Simulation summary

NiCo2 (space group #71) by r2SCAN → maximum local magnetic moment 1.96 Bohr magnetons, saturation magnetic polarisation J_s 1.59 T, spin polarization ratio at the Fermi energy (absolute value) 75 %, energetic preference for ferromagnetism over the lowest-lying alternative ordering 134 meV per magnetic atom
Al9Ga6NiSc16 (space group #225) by r2SCAN → E_f -0.51 eV/atom